First-principles data

Task: estimate the transition-state theory on optB88-vdW//r²SCAN+rVV10 result for the reaction HfCp(NMe2)3 → C11H22HfN3* + H* (by C-H scission; HfCp(NMe2)3 = (cyclopentadienyl)tris(dimethylamido)hafnium) at a full inhibitor layer of CF3COOH (bound by CF3COOH → C2O2F3* + ½ H2; 6.1 per nm²), less one molecule per cell, on clean copper (111) surface (1.48 nm² cell, gas at 10 Pa) (remark: not checked against measurements; a product has no bond to the surface, and might desorb; an unconfirmed saddle; assumes that the H is carried off; the adsorbed precursor is ionized, so this holds only at about one per cell; the inhibitors move aside, over an unknown barrier; with estimated vibrations).
Answer: log10 of the net rate per site in s⁻¹, ignoring competing reactions (150 °C) 2.5, log10 of the net rate per site in s⁻¹, ignoring competing reactions (250 °C) 1.6 and log10 of the net rate per site in s⁻¹, ignoring competing reactions (350 °C) 0.9

Task: estimate the transition-state theory on optB88-vdW//r²SCAN+rVV10 result for the reaction Hf(OiPr)4 → Hf(OiPr)3* + OiPr* (Hf(OiPr)4 = tetraisopropoxohafnium) at a full inhibitor layer of bis(dimethylamino)dimethylsilane (bound by SiMe2(NMe2)2 → SiC4H12N* + C2H6N*; 1.3 per nm²), less one molecule per cell, on clean tungsten (110) surface (1.48 nm² cell, gas at 10 Pa) (remark: not checked against measurements; the product can fall back, so it assumes a further step that takes 1 s; with estimated vibrations).
Answer: log10 of the net rate per site in s⁻¹, ignoring competing reactions (150 °C) -3.9, log10 of the net rate per site in s⁻¹, ignoring competing reactions (250 °C) -3.1 and log10 of the net rate per site in s⁻¹, ignoring competing reactions (350 °C) -2.6

Q: What does transition-state theory on rev-vdW-DF2//r²SCAN+rVV10 give for the reaction CoCp(CO)2 → Co(C5H5)(CO)* + CO (CoCp(CO)2 = dicarbonyl(cyclopentadienyl)cobalt) at a full inhibitor layer of bis(dimethylamino)dimethylsilane (bound by SiMe2(NMe2)2 + H* → SiC4H12N* + C2H7N; 0.7 per nm²) on methylated amorphous SiO2 (a model of SiOCH), with 2.8 Si-CH3 and 1.4 OH per nm² (1.45 nm² cell, gas at 10 Pa) (remark: not checked against measurements; one patch of a glass that a learned potential made; the slab may have a lower form; with estimated vibrations)?
A: The log10 of the net rate per site in s⁻¹, ignoring competing reactions (150 °C) is -26.4, the log10 of the net rate per site in s⁻¹, ignoring competing reactions (250 °C) is -21.5 and the log10 of the net rate per site in s⁻¹, ignoring competing reactions (350 °C) is -18.2.

Task: estimate the transition-state theory on r²SCAN+rVV10 result for the reaction Ru(dmbd)(CO)3 → Ru(CO)3* + dmbd* (Ru(dmbd)(CO)3 = tricarbonyl(2,3-dimethylbutadiene)ruthenium) on bare TiN(100) (1.16 nm² cell, gas at 10 Pa) (remark: this method missed its lab check on sticking probabilities; crowded by its periodic images; from a constrained structure, not a true saddle; with estimated vibrations).
Answer: log10 of the net rate per site in s⁻¹, ignoring competing reactions (150 °C) 4.0, log10 of the net rate per site in s⁻¹, ignoring competing reactions (250 °C) 4.1, log10 of the net rate per site in s⁻¹, ignoring competing reactions (350 °C) 4.1 and log10 of the net rate per site in s⁻¹, ignoring competing reactions (450 °C) 3.5

Task: estimate the transition-state theory on optB88-vdW//r²SCAN+rVV10 result for the reaction MoO2Cl2 → MoO2Cl* + Cl* at a full inhibitor layer of methoxytrimethylsilane (bound by SiMe3(OMe) → SiC4H11O* + ½ H2; 2.6 per nm²) on clean molybdenum (110) surface (1.54 nm² cell, gas at 10 Pa) (remark: not checked against measurements; an unconfirmed saddle; the product can fall back, so it assumes a further step that takes 1 s; with estimated vibrations).
Answer: log10 of the net rate per site in s⁻¹, ignoring competing reactions (250 °C) 3.6, log10 of the net rate per site in s⁻¹, ignoring competing reactions (400 °C) 2.9 and log10 of the net rate per site in s⁻¹, ignoring competing reactions (550 °C) 2.3

Task: estimate the transition-state theory on r²SCAN+rVV10 result for the reaction [CH3S]* + Mo(CO)6 → [CH3S]Mo(CO)5* + CO at a full inhibitor layer of methanethiol (bound by MeSH + OH* → CH3S* + H2O; 4.5 per nm²) on non-crystalline Al₂O₃ with 7.2 surface OH groups per square nanometer (1.11 nm² cell, gas at 10 Pa) (remark: not checked against measurements; one patch of a glass that a learned potential made; the slab has a lower form; with estimated vibrations).
Answer: log10 of the net rate per site in s⁻¹, ignoring competing reactions (150 °C) -7.7, log10 of the net rate per site in s⁻¹, ignoring competing reactions (250 °C) -6.1 and log10 of the net rate per site in s⁻¹, ignoring competing reactions (350 °C) -5.1

Task: estimate the transition-state theory on rev-vdW-DF2//r²SCAN+rVV10 result for the reaction [C5H7O2]* + Ru(EtCp)2 → EtCp* + [C5H7O2]Ru(EtCp)* (Ru(EtCp)2 = bis(ethylcyclopentadienyl)ruthenium) at a full inhibitor layer of acetylacetone (enol) (bound by Hacac + OH* → C5H7O2* + H2O; 3.1 per nm²), less one molecule per cell, on amorphous Ta2O5 with 4.7 OH per nm² (1.27 nm² cell, gas at 10 Pa) (remark: not checked against measurements; a lower path may exist; from a constrained structure, not a true saddle; one patch of a glass that a learned potential made; the constraint may raise the top; the product can fall back, so it assumes a further step that takes 1 s; the slab has a lower form; with estimated vibrations).
Answer: log10 of the net rate per site in s⁻¹, ignoring competing reactions (150 °C) -43.0, log10 of the net rate per site in s⁻¹, ignoring competing reactions (250 °C) -35.4 and log10 of the net rate per site in s⁻¹, ignoring competing reactions (350 °C) -31.8

Task: estimate the transition-state theory on r²SCAN+rVV10 result for the reaction MoOCl4 → MoOCl3* + Cl* on hydroxylated monoclinic ZrO2(-111), with 4.5 bridging OH per nm² (1.33 nm² cell, gas at 10 Pa) (remark: this method missed its lab check on sticking probabilities; includes a rearrangement of the surface; other bonds change too; the product can fall back, so it assumes a further step that takes 1 s; with estimated vibrations).
Answer: log10 of the net rate per site in s⁻¹, ignoring competing reactions (150 °C) 1.1, log10 of the net rate per site in s⁻¹, ignoring competing reactions (250 °C) 0.8, log10 of the net rate per site in s⁻¹, ignoring competing reactions (350 °C) 0.7 and log10 of the net rate per site in s⁻¹, ignoring competing reactions (450 °C) 0.5

Task: estimate the transition-state theory on rev-vdW-DF2//r²SCAN+rVV10 result for the reaction MoCl5 → MoCl4* + Cl* at a full inhibitor layer of aniline (bound by aniline + OH* → C6H6N* + H2O; 3.6 per nm²), less one molecule per cell, on native cobalt oxide, modelled as wurtzite CoO(0001) with 5.7 bridging OH/nm² (1.40 nm² cell, gas at 10 Pa) (remark: not checked against measurements; a higher saddle may lie on the way; a product has no bond to the surface, and might desorb; from a constrained structure, not a true saddle; its electronic state is in doubt; this method nearly closes the oxide's gap; with estimated vibrations).
Answer: log10 of the net rate per site in s⁻¹, ignoring competing reactions (250 °C) 4.1

Q: What does transition-state theory on ωB97M-V//r²SCAN+rVV10 give for the reaction CH3S* + H* → MeSH at a full inhibitor layer of methanethiol (bound by MeSH + OH* → CH3S* + H2O; 3.3 per nm²) on non-crystalline HfO₂ with 6.7 surface OH groups per square nanometer (1.19 nm² cell) (remark: r2SCAN+rVV10 missed its lab check on layers' densities and losses; an unconfirmed saddle; one patch of a glass that a learned potential made; with estimated vibrations)?
A: The log10 of the net rate per site in s⁻¹, ignoring competing reactions (150 °C) is -8.1, the log10 of the net rate per site in s⁻¹, ignoring competing reactions (250 °C) is -3.3, the log10 of the net rate per site in s⁻¹, ignoring competing reactions (350 °C) is -0.1 and the log10 of the net rate per site in s⁻¹, ignoring competing reactions (450 °C) is 2.3.

Task: estimate the transition-state theory on r²SCAN+rVV10 result for the reaction Hf(NMe2)4 → Hf(NMe2)4* (between the inhibitors; Hf(NMe2)4 = tetrakis(dimethylamido)hafnium) at a full inhibitor layer of 1,2,4-triazole (bound by triazole → C2H3N3*; 3.8 per nm²), less one molecule per cell, on clean ruthenium (0001) surface (1.57 nm² cell, gas at 10 Pa) (remark: not checked against measurements; from a constrained structure, not a true saddle; the inhibitors move aside, over an unknown barrier; the product can fall back, so it assumes a further step that takes 1 s; the top may be a constrained point on the way into the layer; with estimated vibrations).
Answer: log10 of the net rate per site in s⁻¹, ignoring competing reactions (150 °C) 4.1, log10 of the net rate per site in s⁻¹, ignoring competing reactions (250 °C) 1.0 and log10 of the net rate per site in s⁻¹, ignoring competing reactions (350 °C) -2.3

Task: estimate the transition-state theory on HSE06-D3(BJ)//r²SCAN+rVV10 result for the reaction O-H* + HfCl4 → O-HfCl3* + HCl on non-crystalline InGaZnO₄ with 6.9 surface OH groups per square nanometer (1.16 nm² cell, gas at 10 Pa) (remark: r2SCAN+rVV10 missed its lab check on sticking probabilities; includes a rearrangement of the surface; one patch of a glass that a learned potential made; the adsorbed molecule has a nearly broken bond; the slab has a lower form).
Answer: log10 of the net rate per site in s⁻¹, ignoring competing reactions (150 °C) -5.0, log10 of the net rate per site in s⁻¹, ignoring competing reactions (250 °C) -1.2, log10 of the net rate per site in s⁻¹, ignoring competing reactions (350 °C) 1.1 and log10 of the net rate per site in s⁻¹, ignoring competing reactions (450 °C) 2.7

Task: estimate the transition-state theory on HSE06-D3(BJ)//r²SCAN+rVV10 result for the reaction O-H* + Hf(MeCp)2Me(OMe) → O-Hf(MeCp)2(OMe)* + CH4 (Hf(MeCp)2Me(OMe) = methoxo(methyl)bis(methylcyclopentadienyl)hafnium) on a-MoO₃ surface (4.1 OH nm⁻²) representing the native oxide of molybdenum (1.46 nm² cell, gas at 10 Pa) (remark: r2SCAN+rVV10 missed its lab check on sticking probabilities; a lower, reacted state exists; an electron probably moves on adsorption; an upper limit; from a constrained structure, not a true saddle; one patch of a glass that a learned potential made; with estimated vibrations).
Answer: log10 of the net rate per site in s⁻¹, ignoring competing reactions (150 °C) -5.7, log10 of the net rate per site in s⁻¹, ignoring competing reactions (250 °C) -5.5, log10 of the net rate per site in s⁻¹, ignoring competing reactions (350 °C) -5.2 and log10 of the net rate per site in s⁻¹, ignoring competing reactions (450 °C) -5.1

Q: What does transition-state theory on rev-vdW-DF2//r²SCAN+rVV10 give for the reaction Mo(CO)5* + H2 → Mo(CO)4(H2)* + CO on AlN(0001), with NH2 on three in four of the top Al atoms and NH3 on the rest, carrying the product of Mo(CO)6 → Mo(CO)5* + CO (1.00 nm² cell, gas at 10 Pa) (remark: not checked against measurements; a lower path may exist; the ligand could probably leave far faster unaided; the polar slab has an unscreened field; the saddle may be that of another motion)?
A: The log10 of the net rate per site in s⁻¹, ignoring competing reactions (150 °C) is -9.4, the log10 of the net rate per site in s⁻¹, ignoring competing reactions (250 °C) is -6.2, the log10 of the net rate per site in s⁻¹, ignoring competing reactions (350 °C) is -4.0 and the log10 of the net rate per site in s⁻¹, ignoring competing reactions (450 °C) is -2.5.

Q: What does transition-state theory on optB88-vdW//r²SCAN+rVV10 give for the reaction SiMe3(NMe2) → C5H14NSi* + H* (by C-H scission; SiMe3(NMe2) = (dimethylamino)trimethylsilane) on clean platinum (111) surface (1.07 nm² cell, gas at 10 Pa) (remark: r2SCAN+rVV10 missed its lab check on sticking probabilities; assumes that the H is carried off; its electronic state is in doubt)?
A: The log10 of the net rate per site in s⁻¹, ignoring competing reactions (150 °C) is 3.9, the log10 of the net rate per site in s⁻¹, ignoring competing reactions (250 °C) is 3.3, the log10 of the net rate per site in s⁻¹, ignoring competing reactions (350 °C) is 2.3 and the log10 of the net rate per site in s⁻¹, ignoring competing reactions (450 °C) is 1.7.

Q: What does transition-state theory on rev-vdW-DF2//r²SCAN+rVV10 give for the reaction GeH4 → GeH3* + H* on bare Si0.5Ge0.5(100), with buckled dimers (p(2×2)) (1.22 nm² cell, gas at 10 Pa) (remark: this method missed its lab check on sticking probabilities; a by-product's leaving isn't counted; a lower path may exist; one random arrangement of the alloy; the product can fall back, so it assumes a further step that takes 1 s)?
A: The log10 of the net rate per site in s⁻¹, ignoring competing reactions (150 °C) is 1.3, the log10 of the net rate per site in s⁻¹, ignoring competing reactions (250 °C) is 1.3, the log10 of the net rate per site in s⁻¹, ignoring competing reactions (350 °C) is 0.8 and the log10 of the net rate per site in s⁻¹, ignoring competing reactions (450 °C) is -0.7.